RbNaMg2P2 (P4mm) by optB88-vdW => volume 24.7 Å³/atom